Computed values

PET-MAD-S 1.6 (machine-learned potential) run on rhombohedral Al₃InP₂Sb₂(112̄0) surface [No. 160], 10.5 Å film finished: γ_surf = 0.62 J m⁻²
HSE06 run on tetragonal NiPt₄Co₃(100) surface [No. 139], 5.7 Å film (remark: doubtful: it includes the strain energy of another functional's geometry) finished: γ_surf = 1.86 J m⁻²
vdW-DF2 run on LaCuNiGe2 [P4/nmm], (100) surface, 4.2 Å film (remark: doubtful: it includes the strain energy of another functional's geometry) finished: γ_surf = 0.88 J m⁻²
r2SCAN run on monoclinic In₃YLa₂Te₆(010) surface [No. 12], 20.0 Å film finished: γ_surf = 0.50 J m⁻²
LDA run on tetragonal TlNi₂Se₂(101) surface [No. 139], 11.0 Å film (remark: doubtful: it includes the strain energy of another functional's geometry) finished: γ_surf = 0.68 J m⁻²
HSE06 run on tetragonal AgZrHf(110) surface [No. 107], 4.5 Å film (remark: doubtful: it includes the strain energy of another functional's geometry) finished: γ_surf = 1.84 J m⁻²
r²SCAN+rVV10 run on ScFeC2 [P4/nmm], (100) surface, 8.3 Å film (remark: doubtful: it includes the strain energy of another functional's geometry) finished: γ_surf = 2.20 J m⁻²
SevenNet-l3i5 (machine-learned potential) run on hexagonal CrBaS₃(101̄0) surface [No. 194], 5.7 Å film finished: γ_surf = 0.20 J m⁻²
optB86b-vdW run on trigonal In₃Ir₂(0001) surface [No. 164], 22.0 Å film (remark: doubtful: it includes the strain energy of another functional's geometry) finished: γ_surf = 1.15 J m⁻²
MACE-MPA-0 (machine-learned potential) run on tetragonal Rh₃Si(101) surface [No. 140], 8.6 Å film finished: γ_surf = 1.98 J m⁻²
HSE06 run on orthorhombic PtNb₄(100) surface [No. 69], 3.4 Å film (remark: doubtful: it includes the strain energy of another functional's geometry) finished: γ_surf = 2.56 J m⁻²
r²SCAN+SOC run on rhombohedral Ga₂Zn₂Pt₂Sc(0001) surface [No. 166], 13.8 Å film (remark: doubtful: it includes the strain energy of another functional's geometry) finished: γ_surf = 1.31 J m⁻²
MACE-MPA-0 (machine-learned potential) run on orthorhombic Zr₂HfN(100) surface [No. 36], 6.4 Å film finished: γ_surf = 1.96 J m⁻²
PET-MAD-S 1.6 (machine-learned potential) run on tetragonal Pd₇Nb(100) surface [No. 139], 5.9 Å film finished: γ_surf = 1.99 J m⁻²
r2SCAN run on monoclinic Pd₂Co(100) surface [No. 12], 19.4 Å film finished: γ_surf = 1.83 J m⁻²
optPBE-vdW run on monoclinic ZnCdMg₂O₄(010) surface [No. 8], 8.3 Å film (remark: doubtful: it includes the strain energy of another functional's geometry) finished: γ_surf = 1.19 J m⁻²